First-principles data

At the r2SCAN+U level, orthorhombic Mn2BaO3 (space group Immm, no. 71) shows a conduction-band density-of-states effective mass of 0.45 m₀, a N_C (300 K) of 7.6e+18 cm^-3, an energy offset of the next same-spin conduction band of 0.92 eV, an effective mass of a hole (m*_h) of 1.6 m₀, a valence band DOS mass of 5.0 m₀ and an effective valence band density of states (300 K) of 2.8e+20 cm^-3.

At the DFT (r2SCAN) level, monoclinic PtCu2Y2SrBa2O10 (space group C2/m, no. 12) shows a C44 of 42.8 GPa, a C55 of 62.2 GPa, a C66 of 41.2 GPa, a C15 of -29.2 GPa, a C25 of 4.1 GPa and a C35 of 0.4 GPa.